Within ωB97X-D3(BJ), the entrance-channel complex of the gas-phase Al(CH3)3 + SiH(NH2)3 → AlH(CH3)2 + Si(CH3)(NH2)3 reaction (singlet; second reactant: a molecular model of a hydride on nitride; surface modeled: silicon nitride) is found to have a S_rel (298 K, 1 bar, separated reactants as zero) of -177.2 J/(mol K), an aluminum–nitrogen interatomic distance for the additional bond joining the reactants of 2.07 Å, a Mayer bond order (MBO) of the additional Al–N bond linking the reactants of 0.49 and a Σq_Hirshfeld (atoms of reactant 1) of -0.30 e.
the TiCl4···HCOOH precursor complex on the gas-phase protolysis pathway to Ti(HCOO)Cl3 + HCl (singlet) was studied in ωB97X-D3(BJ), where its S_rel (298 K, 1 bar, separated reactants as zero) equals -149.8 J/(mol K) and its Σq_Hirshfeld (atoms of reactant 1) equals -0.17 e.
an intermediate of the gas-phase ligand exchange Ir(acac)(CO)2 + BCl3 → IrCl(CO)2 + BCl2OC(CH3)(CHC(CH3)(O)) (singlet, with both the old and the new bonds; acac: acetylacetonate) was studied in ωB97X-D3(BJ), where its S_rel (298 K, 1 bar, separated reactants as zero) equals -163.2 J/(mol K) and its Σq_Hirshfeld (atoms of reactant 1) equals 0.23 e.
the reactant complex of the gas-phase oxidative addition Ir(acac) + H2O → IrH(acac)(OH) (singlet; acac: acetylacetonate) was studied in ωB97X-D3(BJ), where its S_rel (298 K, 1 bar, separated reactants as zero) equals -130.9 J/(mol K) and its Σq_Hirshfeld (atoms of reactant 1) equals -0.21 e.
Within ωB97X-D3(BJ), an intermediate formed when SiH4 oxidatively adds to Mo(CO)5 in the gas phase to afford MoH(SiH3)(CO)5 (singlet, with both the old and the new bonds) is found to have a S_rel (298 K, 1 bar, separated reactants as zero) of -131.6 J/(mol K) and a Σq_Hirshfeld (atoms of reactant 1) of 0.01 e.
Within ωB97X-D3(BJ), the association complex formed by Co(CH2CHCH2)(CO)3 and AlCl3 in the gas phase before they exchange ligands to yield CoCl(CO)3 and Al(CH2CHCH2)Cl2 (singlet) is found to have a S_rel (298 K, 1 bar, separated reactants as zero) of -187.2 J/(mol K), a cobalt–aluminum interatomic distance for the additional bond joining the reactants of 2.56 Å, a Mayer bond order (MBO) of the additional Co–Al bond linking the reactants of 0.38 and a Σq_Hirshfeld (atoms of reactant 1) of 0.38 e.
the association complex formed by Ga(CH3)3 and Al(CH3)2Cl in the gas phase before they exchange ligands to yield Ga(CH3)2Cl and Al(CH3)3 (singlet) was studied in ωB97X-D3(BJ), where its S_rel (298 K, 1 bar, separated reactants as zero) equals -201.0 J/(mol K), its gallium–aluminum interatomic distance for the additional bond joining the reactants equals 2.55 Å, its Mayer bond order (MBO) of the additional Ga–Al bond linking the reactants equals 0.24, its gallium–carbon interatomic distance for the additional bond joining the reactants equals 2.20 Å, its Mayer bond order (MBO) of the additional Ga–C bond linking the reactants equals 0.50 and its Σq_Hirshfeld (atoms of reactant 1) equals 0.08 e.
Within ωB97X-D3(BJ), the WCl6···N2H4 precursor complex on the gas-phase protolysis pathway to W(NH2NH)Cl5 + HCl (singlet) is found to have a S_rel (298 K, 1 bar, separated reactants as zero) of -156.6 J/(mol K) and a Σq_Hirshfeld (atoms of reactant 1) of -0.25 e.
the entrance-channel complex of the gas-phase MoOCl4 + Si(CH3)(OSiH3)3 → MoO(CH3)Cl3 + SiCl(OSiH3)3 reaction (singlet; second reactant: a molecular model of a methyl; surface modeled: a low-k organosilicate) was studied in ωB97X-D3(BJ), where its S_rel (298 K, 1 bar, separated reactants as zero) equals -197.3 J/(mol K), its molybdenum–oxygen interatomic distance for the additional bond joining the reactants equals 2.55 Å, its Mayer bond order (MBO) of the additional Mo–O bond linking the reactants equals 0.16 and its Σq_Hirshfeld (atoms of reactant 1) equals 0.08 e.
Within ωB97X-D3(BJ), the reactant complex of the gas-phase oxidative addition Rh(acac) + HCl → RhH(acac)Cl (triplet; acac: acetylacetonate) (remark: a ground state's spin is unsure) is found to have a S_rel (298 K, 1 bar, separated reactants as zero) of -129.2 J/(mol K).
the product complex of the gas-phase reaction Ru(EtCp)2 + Si(NH2)4 → Ru(NHSi(NH2)3)(EtCp) + EtCpH (singlet; second reactant: a molecular model of an amino group; surface modeled: silicon nitride; EtCpH: 1-ethylcyclopentadiene) was studied in ωB97X-D3(BJ), where its S_rel (298 K, 1 bar, separated reactants as zero) equals -182.3 J/(mol K), its ruthenium–nitrogen interatomic distance for the additional bond joining the reactants equals 2.16 Å, its Mayer bond order (MBO) of the additional Ru–N bond linking the reactants equals 0.47 and its Σq_Hirshfeld (atoms of reactant 1) equals 0.16 e.
the reactant complex of the gas-phase oxidative addition W(CO)5 + N2H4 → W(NH2)2(CO)5 (singlet) was studied in ωB97X-D3(BJ), where its S_rel (298 K, 1 bar, separated reactants as zero) equals -152.2 J/(mol K) and its Σq_Hirshfeld (atoms of reactant 1) equals -0.25 e.